AuI3Na (C2/m, monoclinic), (010) facet, film 8.1 angstroms in thickness by TPSS (remark: doubtful: it includes the strain energy of another functional's geometry) -> surface energy per unit area 0.02 J/m²
S3TeW2 (P2/m, monoclinic) by rev-vdW-DF2 -> Voigt–Reuss–Hill shear modulus 38.11 GPa, E_VRH 92.16 GPa, maximum zone-centre phonon frequency ω_max of the modelled cell 408.9 1/cm, Poisson's ratio (Voigt–Reuss–Hill average) 0.209
La2PbSnO6 (R3), neutral Pb vacancy, 40-atom cell, from the pure elements by DFT-PBEsol -> E_f 2.44 eV
Co5FeGa6 (C2/m, monoclinic), Si_Ga center (next to 6 Co and 2 Fe), substituted fraction x = 1/12 by WC -> N(E) within ~0.4 eV of EF 0.569 states/eV per atom
FeCo2Al3 (P4/mmm), (110) surface, 8.0 Å film by DFT-PBEsol -> N(E) within ~0.2 eV of EF 0.870 states/eV per atom, spin polarization near the Fermi level -43.85 %, maximum site-projected spin moment 2.078 Bohr magnetons
HfN4U3 (Pm-3m, cubic) by LDA (VWN) -> N(E) within ~0.4 eV of EF 1.473 states/eV per atom, spin polarization near the Fermi level 19.03 %, maximum site-projected spin moment 0.489 Bohr magnetons
Ag4AlGa3Se8 (P1, triclinic) by DFT-HSE06 -> calculated VBM–CBM gap 1.72 eV
BaBi2Zn2 (P-3m1, trigonal), (10-11) facet, film 10.8 angstroms in thickness by DFT-r2SCAN -> surface energy per unit area 0.25 J/m²
NSSc4 (C2/m, monoclinic), Br_S center, substituted fraction x = 1/6 by DFT-PBEsol -> energy of substitution 2.34 eV
As5Ca8S (I-4, tetragonal), V_As (q = 0) center (site 2 of 2), 28-site supercell by SOGGA -> N(E) within ~0.4 eV of EF 0.104 states/eV per atom
TaTe5 (Cmcm, orthorhombic), isolated sheet, layer number N = 1 by rVV10 -> formation energy per atom 0.02 eV per atom
O6Se2Ti (R3, rhombohedral), Bi_Ti center, substituted fraction x = 1/4 by rVV10 (remark: doubtful) -> M_tot per cell 0.452 Bohr magnetons, maximum site-projected spin moment 0.040 Bohr magnetons
MoSe8TiW2 (Cm, monoclinic), Zr_W center (site 2 of 2), substituted fraction x = 1/4 by r2SCAN+D3(BJ)-ATM (remark: doubtful: it includes the strain energy of another functional's geometry) -> energy of substitution -1.31 eV
SbSiTe3 (R-3, rhombohedral) by rVV10 -> formation energy per atom -0.10 eV per atom
Bi3O6Sc (P2_1/c, monoclinic) by DFT-PBEsol -> frequency of the lowest Γ-point optical mode (negative values denote imaginary frequencies) 37.52 1/cm
Bi3Ca4O14Sb (C2/m, monoclinic) by SevenNet-0 (machine-learned potential) -> formation energy per atom -1.83 eV per atom
AgTi2Zr3 (P4/mmm, tetragonal), (110) facet, film 10.8 angstroms in thickness by r2SCAN+SOC -> workfunction 3.86 eV
AuBaSbTe3 (P2_1/m, monoclinic), As_Te center (next to 1 Au and 2 Sb), substituted fraction x = 1/12 by PBEsol+D3 -> calculated highest occupied to lowest unoccupied eigenvalue gap 0.000 eV
Ga3Rh4SnSr2 (P-4m2, tetragonal), Sn_Ga (q = 0) center (4-fold site), 30-site supercell by DFT-r2SCAN -> mean radial displacement of the defect's first coordination shell (positive outward) 0.086 Å, largest host-atom relaxation distance 0.093 Å
Rb2NaRhF6 (Fm-3m), (110) surface, 6.0 Å film by HISS -> calculated VBM–CBM gap 5.59 eV
LaN2OTa (Fmmm, orthorhombic) by DFT-PBEsol -> harmonic average of the effective mass of holes over crystal directions 0.296 mₑ, optical transition energy (median) 3.779 eV
alpha-TeVO4 (P21/c) by DFT-HSE06 -> calculated largest energy gap near the Fermi level 2.765 eV, calculated highest occupied to lowest unoccupied eigenvalue gap 2.765 eV, maximum site-projected spin moment 0.808 Bohr magnetons
Nb2Se8TaW (Pmm2, orthorhombic), Se_Ta (q = 0) center, 48-site supercell by r2SCAN+D3(BJ) -> mean radial displacement of the defect's first coordination shell (positive outward) 0.176 Å, largest host-atom relaxation distance 0.242 Å
ZrTiSn (P4/nmm), (001) surface, 7.7 Å film by r2SCAN+SOC -> surface energy per unit area 1.26 J/m²